Simulation summary

HSE06+D3(BJ) predicts that NbSe8Sn2Ti [P3m1] has a calculated electronic band gap of 0.00 eV.

LAK gives W [Pm-3n] (-2% uniaxial strain along [111]) a calculated electronic band gap of 0.00 eV. Experiment gives unstrained W (β, Pm-3n) a band gap of 0 eV (a metal, no gap).

MS-B86bl predicts that AlAs4Ga5N2 [Cm] (ε_[001] = +3%, uniaxial) has a calculated electronic band gap of 0.00 eV.

DFT (PBEsol) gives AgBaFeNaO8V2 [P3m1] (remark: doubtful: a missing or small moment may come from starting with too little spin, or none) a calculated electronic band gap of 0.77 eV.

DFT (r2SCAN) predicts that Co8Mn4Ta3V [Pm-3m] ((111) plane strained biaxially by +1.5%) has a calculated electronic band gap of 0.00 eV.

hybrid DFT (HSE06) gives Cu2HgSnTe4 [I-42m] (ε_[001] = +1.2%, uniaxial) a calculated electronic band gap of 0.34 eV.

hybrid DFT (HSE06) predicts that AuCa2S6Sc [Fm-3m] has a calculated electronic band gap of 0.00 eV.

HSE12s gives NbRu2Al3 [P4/mmm] a calculated electronic band gap of 0.00 eV.

r2SCAN+rVV10 gives Sb3ScSe4Te2 [Cm] (-3% [010] uniaxial strain, lateral dimensions fixed) a calculated electronic band gap of 0.60 eV.

HISS gives Ga2MnNiSr [C2] a calculated electronic band gap of 0.00 eV.

DFT (r2SCAN) gives Ba2CaS4Sr [Imma] a calculated electronic band gap of 2.51 eV.

B3LYP gives BaSnF6 [Fm-3m] (-0.8% biaxial strain in the (111) plane) a calculated electronic band gap of 8.29 eV.